Simulation summary

Ni (space group Fm-3m), adsorbed atomic O on the (111) surface, unreconstructed, with the A step (close-packed, with a square microfacet), on the vicinal (557) surface with terraces 12.0 Å wide, one O per 7.3 Å of step, with O at the step, in an fcc hollow, bonded to 1 Ni of the terrace and 2 Ni of the step's foot by DFT (PBEsol) → magnetic moment of O 0.1 μB